VPd2Ag (P4/mmm), (110) surface, 5.9 Å film by GGA-PBEsol → surface energy 1.85 J/m2
Sr2NiH5 (I4mm, tetragonal), neutral Sr interstitial (Sr_i), 32-atom cell, from the pure elements by PET-OMat-S (machine-learned potential) → formation energy 2.10 eV
Mg2CdZn3S6 (Cm, monoclinic) by r²SCAN → lattice constant a 20.55 Å, lattice constant b 3.924 Å, lattice constant c 6.402 Å
ZnMoF6(11-20) surface (R-3, rhombohedral), 5.2 Å film by r²SCAN+rVV10 → calculated band gap 2.02 eV